| compound | space group | theory | B_0 [GPa] |
|---|---|---|---|
| AlHf | No. 166 | DFT (r2SCAN) | 124 |